| Formula | Symmetry | System | Functional | Formation energy [eV/atom] |
|---|---|---|---|---|
| La4NiO8 | Cmmm | - | r2SCAN+U+rVV10 | -3.08 |
| scheelite-type holmium orthovanadate | - | - | r²SCAN | -3.30 |
| Sc4Ge3 | I-43d | - | r2SCAN+rVV10 | -0.95 |
| BaLa2Sc2O7 | I4/mmm | - | r²SCAN | -3.67 |
| Sr4Ru4O11 | Pm | - | r²SCAN | -1.95 |
| UMg2Rh5 | I4/mmm | - | r²SCAN | -0.61 |
| Hf32BC32 | P-43m | no spin | r²SCAN | -1.02 |
| MnCo5 | P-62m | - | r²SCAN | 0.09 |
| LaNi5Zn7 | Imm2 | - | r²SCAN | -0.26 |
| Au5Sn4 | I4/m | - | r2SCAN+rVV10 | 0.00 |
| Ga2SeS | Pnma | - | HSE06+D3 | -0.71 |
| Ba4Nb2WO12 | R3m | - | r²SCAN | -3.10 |